ScSbSeTe2, 2D sheet by r²SCAN+rVV10 => EA 4.23 eV
W3CrB4 (space group Imm2), (100) surface, film thickness 6.1 Å by GGA-PBEsol => electron work function 4.64 eV
SiS (space group Cmc2_1), 2D sheet, 4-layer slab by rVV10 (remark: doubtful: the cells may differ in a second way, such as a distortion that only some of them made, so their differences needn't come from the stated change) => IP 4.99 eV
UWC2 (space group Pnma) by r²SCAN+SOC => electronic density of states near the Fermi level (within about 0.4 eV) 0.911 states/eV per atom
Ir4Pt5 (space group I4/mmm), (100) surface, film thickness 4.1 Å by HSE06 hybrid DFT (remark: doubtful: it includes the strain energy of another functional's geometry) => surface energy σ 2.32 J/m2
WN2 (space group P6_422), (11-20) surface, film thickness 12.6 Å by GGA-PBEsol => electron work function 5.27 eV
In2GaP2Sb (space group Cm), (010) surface, film thickness 6.3 Å by HSE06 hybrid DFT => surface energy σ 0.58 J/m2
Zr3CoNi2Al3 (space group P-62m), (10-10) surface, 11.7 Å film by PET-OMat-S (machine-learned potential) => surface energy σ 1.90 J/m2